Computed values

r²SCAN+rVV10 gives In$_{2}$BaSb$_{4}$ (space group Pnma) (element: Sb) a range of ¹²¹Sb isomer shifts across sites of 3.21 mm/s and a ¹²¹Sb Mössbauer quadrupole coupling of 16.42 mm/s.